Simulation summary

reaction Hf(N(CH3)2)3Cp(g) + SiH3CH3(g) → HfSi(s) + 9/2 C2H4(g) + 3 HCN(g) + 4 H2(g) / r²SCAN+rVV10//rev-vdW-DF2 (remark: this method missed its lab check, putting depositions too far uphill) / electronic reaction energy: 9.95 eV / reaction free energy with each gas at 1 bar (200 °C): 2.41 eV / reaction free energy with each gas at 1 bar (300 °C): 1.06 eV / reaction free energy with each gas at 1 bar (400 °C): -0.29 eV
substitutional Si on an Ga site near the amorphous HfO2/amorphous InGa3Zn2O8 interface, 0.6 Å into the amorphous InGa3Zn2O8 from interface 2, at a site bonded to 4 O / HISS (remark: one site in one model; shallow levels aren't counted) / stable charge across the gap of amorphous InGa3Zn2O8: 1 e
β-Si3N4(0001) with 6.0 OH/nm² and 6.0 NH/nm², band of the bend of NH bonded to two Si (mixed with the antisymmetric Si-N stretch of NH bonded to two Si; one mode per cell) at the reacting site after the step O-H* + Hf(NMe2)4 → O-Hf(NMe2)3* + HNMe2, 1.5 nm² cell / PBEsol (remark: not checked against measurements; the product may have lower forms; rough, from few k-points) / infrared intensity (per cell, summed over both in-plane directions): 320 km/mol
a CuInP2S6-type monolayer of CuInP2Se6, at +1% biaxial strain, relaxed from a polar start, dipole pointing up / LDA (remark: not checked against measurements) / valence band maximum relative to the vacuum above: -5.612 eV / conduction band minimum relative to the vacuum above: -4.671 eV
N on O's site in amorphous Ga-Zn oxide (Ga:Zn = 2:1), at an O site originally bonded to Ga at 1.80 Å, Ga at 1.84 Å, Zn at 2.13 Å / HSE06 (remark: a learned potential made the glass; not checked against measurements, and a related check on crystals missed; the RPA puts such levels lower in energy; one site in one model) / transition level below conduction band (+1/-1): 1.36 eV
GaN (gallium nitride), pair made of Ga-site Cd and Ga-site Mg (Cd(Ga)–Mg(Ga)), net spin 2 μB at charge 0 and 1 μB at charge -1 / HSE06 (remark: from an extrapolated curve; such values missed their lab check) / relaxation energy (charge 0, from the geometry of charge -1): 0.27 eV / Huang Rhys factor (charge 0, from the geometry of charge -1): 6.0
bixbyite indium oxide in Ia-3, No. 206, pair made of In-site Mo and an In monovacancy (Mo(In)–V(In)), charge +1, spin 1/2, on the In site with 6 O at a mean 2.18 Å and the In site with 6 O at a mean 2.19 Å, about C1 symmetry, nucleus: Mo with 6 O at 1.75 to 2.20 Å, part of the defect, 5.45 Å from the atom with the most spin / HSE06 (remark: transition-metal guests' couplings missed their lab check; this charge is never the stable one) / isotropic ⁹⁵Mo hyperfine coupling a: 0.01 MHz / axial ⁹⁵Mo hyperfine coupling b (A∥ = a + 2b): -0.03 MHz
non-crystalline ZrSiO4, reaction Zr-O + NH3 → Zr-NH2 + H-O of one molecule with one Zr-O bond, at one 1.99 Å bond picked as typical, with the attacked Zr bonded to 6 O, and the leaving O to 3 Zr at angles of 107° and 119° to the bond, with the molecule beside it, before it reacts / r²SCAN+rVV10 (remark: a learned potential made the glass; other bonds change too) / distance from the attacked Zr to the leaving O: 2.08 Å / distance from the attacked Zr to the molecule's N: 2.24 Å / distance from the molecule's N to the transferred H: 1.02 Å / distance from the leaving O to the transferred H: 3.91 Å
polar orthorhombic (Pca21) ZrO2 with N on 3.12% of the anion sites and compensating vacancies on 1.56% of the O sites, (111) film at +2% biaxial strain, Zr32O61N2 cell, uniform polarization reversal with oxygen crossing the cation planes, through Pbcm / r2SCAN (remark: not checked against measurements) / switching barrier: 169.0 meV per formula unit / energy of the reversed state relative to the start, with the dopants left in place: 16.5 meV per formula unit / spontaneous polarization (half the charge switched along c): 71.6 μC/cm²
HfB2 (hafnium diboride) in P6/mmm, No. 191, Li(i) diffusion / optB86b-vdW on r²SCAN geometries (remark: not checked against measurements; may not be converged with the cell's size) / solution energy at the highest saddle (against bulk Li): 7.32 eV
180° domain wall on (010) in ferroelectric orthorhombic Pca2_1 Hf0.5Zr0.5O2 with Al substituted for Hf at the wall, with the tetragonal pattern kept and the polar layers in register, cations ordered in planes that alternate along c, at -1% biaxial strain across the polar axis, charge -1, defect at (0, 0, 0) of the non-polar parent's cell, one defect per 53 Å² of wall, wall moving with oxygen staying in its cation tetrahedron / r²SCAN on r²SCAN+rVV10 geometries (remark: not checked against measurements) / barrier for the same area of wall without the defect: 0.116 eV
surface reaction ZnI2_ads → ZnI_ads + I_ads on single-crystal Mo(110) / r²SCAN+rVV10//rev-vdW-DF2 (remark: the same calculation in rev-vdW-DF2 missed its lab check) / energy of the transition state relative to the gas-phase reactant: -3.95 eV
clean InN(10-10), neutral As atom on N's site, 1.61 nm² cell / rev-vdW-DF2//r²SCAN+rVV10 (remark: r2SCAN+rVV10 missed its lab check) / segregation energy from the sixth atomic layer to the top atomic layer (negative if favourable): -2.16 eV / segregation energy from the sixth atomic layer to the second atomic layer (negative if favourable): -0.50 eV / segregation energy from the sixth atomic layer to the third atomic layer (negative if favourable): -0.36 eV / segregation energy from the sixth atomic layer to the fourth atomic layer (negative if favourable): -0.06 eV
BN (boron nitride) in P63/mmc, No. 194, layered hexagonal structure, in tension along [2-1-10], other stresses relaxed / r²SCAN+rVV10 / strain energy (at 15% tensile strain): 415.9 meV/atom / strain energy (at 17.5% tensile strain): 539.0 meV/atom / strain energy (at 18.8% tensile strain): 603.8 meV/atom / strain energy (at 20% tensile strain): 669.9 meV/atom / strain energy (at 22.5% tensile strain): 806.2 meV/atom
Ga_Zn-doped Zn2SnO4 (P4122) at 6.25% site fraction, 1.5×10²¹ Ga/cm³, periodic array of neutral dopants, site beside 6 O, at the undoped r2SCAN lattice, site symmetry 2, no spin-orbit coupling / HSE06 on r²SCAN geometries (remark: not checked against measurements; another form is close in energy, and other methods may prefer it) / Fermi level above the conduction band edge (undoped host with as many electrons in rigid bands): 1.385 eV / density of states at the Fermi level (undoped host with as many electrons in rigid bands): 2.2e+21 per eV per cm³
gaseous AlH3(py), name: trihydrido(pyridine)aluminium / binary-encounter-Bethe (BEB) theory on G0W0 levels//ωB97X-D3(BJ) (remark: not checked against measurements) / electron energy at the peak of the ionization cross section: 69 eV
amorphous indium gallium oxide with an atomic In:Ga ratio of 1:5, O atom (of a hydroxyl; neighbours Ga at 2.03 Å (which has 3 O), Ga at 2.05 Å (5 O), Ga at 2.18 Å (5 O); H at 0.987 Å; 0.99 Å from the defect) at interstitial H (charge -1; as a hydroxyl; nearest metals Ga at 2.5 Å, Ga at 2.5 Å, Ga at 2.6 Å, Ga at 2.6 Å and Ga at 3.0 Å) / HSE06 on r²SCAN geometries (remark: such values missed their lab check; a learned potential made the glass; metals trap two of the electrons, and in HSE06 such forms are almost never as stable as charge +1) / quadrupole coupling C_Q of ¹⁷O: -4.42 MHz / field-gradient asymmetry η: 0.25
hydrogen-covered In0.5Ga0.5P(001)-(2×2) surface, reaction Zn(C2H5)2(g) + H* → ZnC2H5* + C2H6(g) (exchange with a surface group; the molecule's C atom bonds to the surface group's H atom, and the rest of the molecule stays on the surface) at a surface P atom, one H on each dimer, 1.28 nm² cell / transition-state theory on r²SCAN+rVV10 (remark: not checked against measurements; one random arrangement of the alloy) / log10 of the rate of crossing the barrier in s⁻¹ (from the gas at 1 Torr, per free site, 400 °C): 1.5 / log10 of the rate of crossing the barrier in s⁻¹ (from the gas at 1 Torr, per free site, 550 °C): 1.5 / log10 of the rate of crossing the barrier in s⁻¹ (from the gas at 1 Torr, per free site, 700 °C): 1.6 / log10 of the rate constant of crossing the barrier in s⁻¹ (from the adsorbed state, 400 °C): 7.6 / log10 of the rate constant of crossing the barrier in s⁻¹ (from the adsorbed state, 550 °C): 8.5 / log10 of the rate constant of crossing the barrier in s⁻¹ (from the adsorbed state, 700 °C): 9.2
a-In–Ga–Zn–O with cation ratio In:Ga:Zn = 2:1:2, O atom (bonded to 1 In and 3 Zn; 3.35 Å from the defect) at interstitial H (charge +1; as a hydroxyl; nearest metals Zn at 2.5 Å, In at 2.6 Å, In at 2.7 Å, Zn at 2.9 Å and In at 3.1 Å) / HSE06 on r²SCAN geometries (remark: such values missed their lab check; a learned potential made the glass) / quadrupole coupling C_Q of ¹⁷O: -3.53 MHz
O vacancy in the interfacial region between an amorphous Al2O3 film and the ZnO(11-20) substrate, 0.5 Å into the ZnO from interface 1, total charge +2, reaction: H in the O vacancy + H on a nearby anion → the vacancy + H2 / r2SCAN (remark: one path at one site in one model; the reactants have a lower arrangement; only H's modes are counted; not checked against measurements) / zero-point correction to the forward barrier (with hydrogen): -0.101 eV / zero-point correction to the forward barrier (with deuterium): -0.071 eV / zero-point correction to the reverse barrier (with hydrogen): 0.000 eV / zero-point correction to the reverse barrier (with deuterium): 0.000 eV / zero-point correction to the reaction energy (with hydrogen): -0.101 eV / zero-point correction to the reaction energy (with deuterium): -0.071 eV
centrosymmetric orthorhombic (Pbcn) HfO2 with Al dopants on 6.25% and V dopants on 6.25% of the metal sites, stress-free, one quasi-random Hf28Al2V2O64 cell / HSE06 on r²SCAN+rVV10 geometries (remark: not checked against measurements) / energy relative to the polar Pca21 phase: -42.6 meV per formula unit
the aqueous cleavage of the Si-Sb bond of Si(OH)3-SbH2 (a cluster model of antimony-doped silicon) by OH⁻, 3 further explicit waters, etchant at 1 mol/L, associative path / ωB97M-V/SMD//B3LYP-D4 (remark: this method missed its lab check; in ωB97M-V/SMD it lies below a neighboring minimum, so is no barrier from that side) / Gibbs energy of the second transition state relative to the separated reactants (Si-Sb breaks, 25 °C): -6.1 kJ/mol
ordered Hf0.5Zr0.5O2 in Pc, No. 7, N interstitial defect (N(i)), net spin 1 μB at charge +4 and 0 μB at charge +3, in a metastable form at charge +3 / r2SCAN (remark: one charge is never the lowest (negative U); one charge would lose its carrier to a band; such values missed their lab check) / effective phonon energy (charge +4, along the +4/+3 configuration coordinate): 33 meV / relaxation energy (charge +3, from the geometry of charge +4): 1.81 eV / Huang Rhys factor (charge +3, from the geometry of charge +4): 41 / effective phonon energy (charge +3, along the +4/+3 configuration coordinate): 40 meV / emission width at 0 K (electron capture at charge +4): 0.65 eV
alpha-quartz silica in P3221, No. 154, pair made of Si-site Zr and a Na interstitial defect (Zr(Si)–Na(i)), charge 0, spin 1/2, about C1 symmetry, nucleus: Si with 4 O at 1.58 to 1.63 Å, 3.32 Å from the atom with the most spin / HSE06 (remark: this charge is never the stable one; the isotropic part lacks core polarization) / principal ²⁹Si hyperfine value (smallest in size): -7.52 MHz / principal ²⁹Si hyperfine value (middle in size): -7.54 MHz / principal ²⁹Si hyperfine value (largest in size): -9.66 MHz
the aqueous cleavage of the Si-O bond of Si(OSiH3)2(O⁻)-OSiH3 (a cluster model of SiO2 in an alkali) by acid hydrolysis with H3O⁺, 3 further explicit waters, etchant at 1 mol/L, associative path / ωB97M-V/SMD//B3LYP-D4 (remark: this method missed its lab check) / electronic energy of the third intermediate relative to the separated reactants (adduct): -77.2 kJ/mol / electronic energy of the fourth transition state relative to the separated reactants (Si-O breaks): -66.7 kJ/mol / electronic energy of the product complex relative to the separated reactants: -114.4 kJ/mol
silicon (001) (clean, 2x1 reconstruction), band of the wag of BH2 bonded to Si and Sn (one mode per cell) at the reacting site after the step BH3(g) → BH2* + H* (at the two atoms of one dimer (bare Si and bare Sn)), 2.4 nm² cell / PBEsol (remark: not checked against measurements; the product may have lower forms) / infrared intensity (per cell, field normal to the surface): 0.0 km/mol
the reaction Cu(dmap)2* → Cu(dmap)* + dmap* on Al/Cu-terminated η2-CuAl(001) (axes b < c < a), dmap: 1-dimethylamino-2-propoxide / optB88-vdW//rev-vdW-DF2 (remark: the same calculation in rev-vdW-DF2 missed its lab check; the saddle has no imaginary mode on a rigid slab; it probably has a faster way to split) / activation barrier from the adsorbed reactant: 0.60 eV / energy of the transition state relative to the gas-phase reactant: -4.69 eV
wz-Al0.67Sc0.33N:Ca,Si with 8.33% Ca and 8.33% Si as percentages of all cation sites, stress-free, one quasi-random Al24Sc16Si4Ca4N48 cell, lowest unconstrained path found for polarization reversal in 48 formula units / HSE06 on r²SCAN+rVV10 geometries / computed band gap (at the transition state): 3.5 eV
H-covered Si(110) surface, apart from the reacting sites, reaction C2H4(g) → C2H4* (addition to dangling bonds; one C atom bonds to each site) at two top atoms that face each other across a trough (bare Ge and bare Ge), 1.25 nm² cell / r²SCAN+rVV10 / C-Ge distance at the transition state (a bond that the reaction forms, shorter of two): 2.35 Å / C-Ge distance at the transition state (a bond that the reaction forms, longer of two): 3.34 Å / lower bound on the transition state's imaginary frequency: 154 cm-1
an O vacancy near the interface of orthorhombic HfO2(100) on amorphous SiO2, 5.0 Å into the amorphous SiO2 from interface 1, total charge 0, reaction: Si-Si + H2O → Si-OH + H-Si / RPBE + transition-state theory with a kT/h prefactor (remark: one path at one site in one model; may include a change elsewhere in the stack; the start differs between HSE06 and r2SCAN; not checked against measurements) / log10 of the zero-point-corrected forward rate per second (at 125 °C): -2.3 / log10 of the zero-point-corrected forward rate per second (at 400 °C): 4.2
single W adatom on Cr-substituted Ta(110) (Cr in 1/4 of the top layer) / PBEsol (remark: the added element's arrangement is assumed) / distance to the nearest Ta atom (at the easiest hop's saddle): 2.40 Å / height above the clean surface's outermost atom (at the easiest hop's saddle): 1.79 Å / Bader charge (at the easiest hop's saddle): -0.46 e / magnitude of its Hirshfeld spin moment (at the easiest hop's saddle): 0.21 μB
amorphous In-Ga oxide (In:Ga = 3:1), O atom (neighbours In at 2.12 Å (which has 5 O), In at 2.22 Å (6 O), In at 2.26 Å (6 O), In at 2.26 Å (6 O); 2.33 Å from the defect) at an O vacancy (charge +2; the missing O was bonded to 2 In and 1 Ga; nearest metals Ga at 2.3 Å, In at 2.5 Å, In at 2.5 Å, Ga at 2.6 Å and In at 2.9 Å) / LAK on r²SCAN geometries (remark: such values missed their lab check; a learned potential made the glass) / quadrupole coupling C_Q of ¹⁷O: -1.27 MHz / field-gradient asymmetry η: 0.69